First-principles data

* CuGe2N3 (Cmc21): a fit to the RPA's screening (on r²SCAN's bands) screening parameter μ 1.39 Å⁻¹
* Ca<sub>4</sub>Ga<sub>6</sub>O<sub>12</sub>(O<sub>2</sub>) (R3m, No. 160), (21-31) surface plane: r2SCAN meta-GGA surface energy γ 1.15 J/m2
* Ac<sub>3</sub>BiSe<sub>3</sub> (R3c, No. 161): HSE06 hybrid DFT calculated bandgap energy 1.18 eV
* SrLaAlGeO6 (P42/mmc): r2SCAN meta-GGA heat of formation -3.06 eV/atom
* TiMo<sub>2</sub>As<sub>2</sub>S<sub>2</sub> (P6<sub>3</sub>/mmc, No. 194), (0001) surface plane: r2SCAN meta-GGA electron work function 5.40 eV
* Zn2Si5O12 (P1): r2SCAN meta-GGA theoretical density 3.05 g/cm^3, atomisation energy per atom 5.86 eV/atom
* YHf<sub>2</sub>Re<sub>6</sub> (Cmcm, No. 63), (111) surface plane: r2SCAN meta-GGA surface energy γ 2.84 J/m2
* HfTiO4 (I41/amd), (310) surface: r2SCAN meta-GGA surface energy γ 1.02 J/m2
* Lu<sub>2</sub>MgHfO<sub>6</sub> (P2<sub>1</sub>/c, No. 14): r2SCAN meta-GGA V/N 11.8 Å³/atom
* LiAl<sub>2</sub>TaW<sub>2</sub>N<sub>6</sub> (Cmc2<sub>1</sub>, No. 36): r2SCAN meta-GGA theoretical density 9.47 g/cm^3, energy above the convex hull of competing phases 184 meV atom⁻¹, atomisation energy per atom 6.12 eV/atom
* BeCoRhO<sub>4</sub> (Pnma, No. 62): HSE06 hybrid DFT total magnetic moment per atom 0.00 μ_B/atom
* La6Nd2O10NF (P2/m): HSE06 hybrid DFT (remark: 4f levels left out) calculated smallest direct band-gap energy E<sub>g</sub>,dir 3.69 eV, calculated band-gap energy (incl. SOC) 3.44 eV
* RbLi6(BO3)2F (Pnma): DD-RSH-CAM with spin-orbit coupling calculated bandgap energy 9.24 eV
* orthorhombic SiAs<sub>2</sub>: r2SCAN meta-GGA theoretical density 3.98 g/cm^3, energy above the convex hull of competing phases -30 meV atom⁻¹, atomisation energy per atom 3.58 eV/atom; vs measured: density 4.3 g/cm³
* GeS<sub>2</sub> (I2<sub>1</sub>2<sub>1</sub>2<sub>1</sub>, No. 24), (010) surface plane: r²SCAN+rVV10 surface energy γ 0.43 J/m2
* Ba<sub>3</sub>GeNb<sub>32</sub>O<sub>56</sub> (Pm, No. 6): HSE06 hybrid DFT calculated bandgap energy 0.87 eV